{"compound": "B20 RuGe", "space_group": "P2_13, no. 198", "method": "HSE06 with spin-orbit coupling where it matters, at 300 K", "conduction-band DOS effective mass from HSE06 [m_e]": 9.46}
{"compound": "V3O7(OH)", "space_group": "P2_1/m, no. 11", "method": "r2SCAN+U with the gap of HSE06, with independent particles", "248 nm k value of the film": 1.02, "film n at 248 nm": 2.71}
{"compound": "Zr2Se", "space_group": "Pnnm, no. 58", "method": "r2SCAN meta-GGA", "E_form [eV atom⁻¹]": -1.1}
{"compound": "CuBeGaSe3", "space_group": "C222_1, no. 20", "system": "temperature: 600, bands: hse06, carriers: electrons, doping: 19", "method": "r2SCAN's bands fitted to HSE06's (with spin-orbit coupling)", "Eg used (HSE06+SOC) [eV]": 2.09}
{"compound": "La3P2Te", "space_group": "P-3m1, no. 164", "method": "r2SCAN meta-GGA", "average volume per atom [A^3/atom]": 30}
{"compound": "MgGa2SiN4", "space_group": "I-42m, no. 121", "method": "DD-RSH-CAM with spin-orbit coupling", "calculated Eg [eV]": 4.8}
{"compound": "SrGe(BO3)2", "space_group": "R-3, no. 148", "method": "r2SCAN with independent particles and HSE06's gap, at 589 nm", "birefringence at 589 nm (if below the direct band gap)": 0.066, "refractive index n at 589 nm (below the direct band gap)": 1.72}
{"compound": "MgCu2Si", "space_group": "Fm-3m", "method": "r2SCAN meta-GGA", "average volume per atom [A^3/atom]": 13}
{"compound": "Nb5Rh", "space_group": "Cmmm, no. 65", "system": "wavelength: 633, thickness: 10", "method": "PBEsol, for the best-conducting or the mean polarisation", "energy of the lowest-lying plasmon mode for the most conducting or the mean polarization [eV]": 11.41}
{"compound": "Cu2ZnSnS4", "space_group": "I-4", "method": "r2SCAN meta-GGA", "net magnetic moment μ [μ_B/atom]": 0.0}
{"compound": "ZnBeO2", "space_group": "I-42d, no. 122", "system": "temperature: 300, grain: 20, mass of: Zn, mass: 9.0", "method": "Boltzmann equation in r2SCAN, with Zn's mass set to 9", "direction-averaged κL (20 nm grains, 300 K, r²SCAN phonon BTE, one element's mass changed) [W/(m·K)]": 19.09}
{"compound": "HfTi2N4", "space_group": "Pnma, no. 62", "method": "r2SCAN meta-GGA", "E_form [eV atom⁻¹]": -1.7}